DFT results

DFT-r2SCAN gives diffusion of the pair of substitutional P and a vacancy on Ni sites along the (011) twin boundary in MnP-type NiSi (remark: not checked against measurements; a path might leave an antisite behind; the defect's lowest form includes an antisite, and might come apart) an excess migration barrier over bulk for the easiest direction of -0.27 eV and a migration barrier in the easiest direction minus the bulk's, plus the segregation energy of -0.88 eV.
DFT-r2SCAN gives diffusion of the pair of substitutional Al and a vacancy on Ta sites along the Σ7 (21-30) twin boundary in WC-type TaN (remark: not checked against measurements; not relaxed in its magnetic state) an excess migration barrier over bulk for the easiest direction of 0.28 eV and a migration barrier in the easiest direction minus the bulk's, plus the segregation energy of -1.16 eV.